Within HSE06 on r2SCAN+rVV10 geometries, an m-ZrO2 (001) slab in vacuum (P21/c, 8 cation layers) (without adsorbed species) (remark: this method missed its lab check; the k-mesh can miss a band edge) is found to have an ionisation energy I from bulk Ev (mean of top and bottom faces) of 8.32 eV. an m-HfO2 (100) slab in vacuum (P21/c, 6 cation layers) (27 Å² surface cell, 2 H2O added to each of the top and bottom faces) was studied in HSE06 on r2SCAN+rVV10 geometries (remark: not checked against measurements; sensitive to the arrangement of H; the k-mesh can miss a band edge), where its VBM depth below the mean vacuum level of the two faces equals 7.94 eV, its average electron affinity (EA) of the top and bottom surfaces equals 2.10 eV and its calculated band gap (counting any surface states) equals 5.84 eV. Within HSE06 on r2SCAN+rVV10 geometries, a free-standing (100) slab of polar orthorhombic (Pca21) Hf0.5Zr0.5O2 with 6 cation layers (polar c axis, alternating Hf and Zr planes, under -3% biaxial strain, clean surfaces) (remark: this method missed its lab check; the k-mesh can miss a band edge) is found to have an ionization energy from the bulk VBM at the positive polar surface of 8.73 eV and a bulk-based ionization potential (IP) of the negative polar face of 8.91 eV.